- aniline adsorbed on fluorinated monoclinic ZrO2(001), with 7.5 bridging F per nm², adsorbed as the whole molecule, 0.93 per square nanometre: HSE06-D3//r2SCAN+rVV10 (remark: not checked against measurements) adsorption energy (negative if bound) -1.60 eV
- atomic I adsorbed on Co/Si-terminated CoSi(100) precovered with 3.4 CO per nm², 1.17 nm² cell: rev-vdW-DF2 (remark: this method missed its lab check on clean surfaces) adsorption energy E_ads (negative = bound) -2.77 eV, adsorption energy penalty vs. the clean surface (positive = weaker binding) -0.07 eV
- CO adsorbed on a silicon-terminated NbSi2(10-12) slab precovered with 11.7 oxygen atoms per nm², surface cell area 1.53 nm²: rev-vdW-DF2 (remark: this method missed its lab check on clean surfaces; the surface itself rearranges; the layer rearranges into a higher form than its reference, and a lower one may exist; the layer has a lower arrangement that the search missed; may include a further rebuilding of the surface) adsorption energy E_ads (negative = bound) -1.33 eV, adsorption energy penalty vs. the clean surface (positive = weaker binding) 0.09 eV
- Al(CH3CH(CH2)CH3)3 adsorbed on Al-terminated RuAl(100) precovered with 1.9 (EtCp) per nm², surface cell area 1.61 nm²: optB88-vdW//rev-vdW-DF2 (remark: the same calculation in rev-vdW-DF2 missed its lab check on clean surfaces; the layer rearranges into a lower form than its reference) adsorption energy E_ads (negative = bound) -1.28 eV
- ZnEt2 adsorbed on hydroxylated MgO(111), with 13.1 bridging OH per nm², coverage 1.09 per nm², intact: r2SCAN+rVV10 (remark: not checked against measurements) adsorption energy (negative if bound) -0.74 eV
- Ir(EtCp)(CO)2 adsorbed on Ir(111) precovered with 7.4 O per nm², surface cell area 1.61 nm²: optB88-vdW//rev-vdW-DF2 (remark: the same calculation in rev-vdW-DF2 missed its lab check on clean surfaces) adsorption energy E_ads (negative = bound) -1.91 eV
- cyclo[C(CH3)CH2CH2CH2CH] ring on Al-terminated D0₂₃-structured ZrAl3(110): RPBE//rev-vdW-DF2 (remark: the same calculation in rev-vdW-DF2 missed its lab check) adsorption energy E_ads (negative = bound) 0.15 eV, formation energy relative to CH4(g) and H2(g) 6.13 eV
- RhH(CO)4 adsorbed on Rh(111) precovered with 6.0 NH per nm², 1.01 nm² cell: optB88-vdW//rev-vdW-DF2 (remark: the same calculation in rev-vdW-DF2 missed its lab check on clean surfaces; a bond is so stretched that an adsorbate may be little more than its pieces; the layer rearranges into a higher form than its reference, and a lower one may exist; an adsorbed state may be short-lived; it may split as it lands) adsorption energy E_ads (negative = bound) -2.84 eV, adsorption energy penalty vs. the clean surface (positive = weaker binding) 0.79 eV
- Zn(C2H5)2 adsorbed on the Mo(110) surface with 2.3 preadsorbed acetylacetonate ligands per nm², 1.75 nm² cell, acac: acetylacetonate: optB88-vdW//rev-vdW-DF2 (remark: the same calculation in rev-vdW-DF2 missed its lab check on clean surfaces; it may split as it lands; the layer has a lower arrangement that the search missed) adsorption energy E_ads (negative = bound) -1.21 eV
- EtSH adsorbed on GaN(10-10), with one NH2 on each top Ga and one H on each top N, adsorbed as the whole molecule, 1.01 per square nanometre: RPBE-D3//r2SCAN+rVV10 (remark: not checked against measurements) adsorption energy (negative if bound) -0.51 eV
- POF3 adsorbed on Pt(111): rev-vdW-DF2 (remark: this method missed its lab check) adsorption energy E_ads (negative = bound) -0.30 eV, formation energy with H2O(g), PH3(g), HF(g) and H2(g) as reference species -2.04 eV
- AlI3 adsorbed on Al-terminated γ-TiAl(110) precovered with 17.5 Al per nm², 1.37 nm² cell: r2SCAN+rVV10//rev-vdW-DF2 (remark: the same calculation in rev-vdW-DF2 missed its lab check on clean surfaces; the slab's lower magnetic state isn't used) adsorption energy E_ads (negative = bound) -1.83 eV
- AlMe2(OiPr) adsorbed on amorphous HfO2 with 6.7 F per nm², adsorbed as the whole molecule, 0.84 per square nanometre: RPBE-D3//r2SCAN+rVV10 (remark: not checked against measurements; one small patch, and a learned potential made the glass; counts from the monomer, though the vapour can be largely dimers; the surface is metastable, as it has a lower form) adsorption energy (negative if bound) -2.31 eV
- SiH3N(CH3)2/C54-TiSi2(111) (Si termination, Cl precoverage 10.3 nm⁻²), surface cell area 1.36 nm²: r2SCAN+rVV10//rev-vdW-DF2 (remark: the same calculation in rev-vdW-DF2 missed its lab check on clean surfaces; the surface itself rearranges; the layer rearranges into a lower form than its reference; it may split as it lands; the layer has a lower arrangement that the search missed; may include a further rebuilding of the surface) adsorption energy E_ads (negative = bound) -0.40 eV
- Ni(tmeda)Cl2 adsorbed on Al/Ni-terminated NiAl(110) precovered with 5.5 C2H5 per nm², 1.64 nm² cell, tmeda: tetramethylethylenediamine: r2SCAN+rVV10//rev-vdW-DF2 (remark: the same calculation in rev-vdW-DF2 missed its lab check on clean surfaces; the layer has a lower arrangement that the search missed; the search may have missed a lower arrangement of the layer; may be bound too weakly, as this method favours another spin) adsorption energy E_ads (negative = bound) -0.74 eV, adsorption energy penalty vs. the clean surface (positive = weaker binding) 0.71 eV
- NO(ads) on Ru(0001) at a preadsorbed DMBD coverage of 1.3 nm⁻², 1.59 nm² cell, dmbd: 2,3-dimethylbutadiene: RPBE//rev-vdW-DF2 (remark: the same calculation in rev-vdW-DF2 missed its lab check on clean surfaces) adsorption energy E_ads (negative = bound) -2.20 eV